Simulation summary

Calculations on Cs2SiF6 [Fm-3m, No. 225] ((111) biaxial strain, ε = +2%) with mTASK yield a calculated smallest direct gap of 11.63 eV.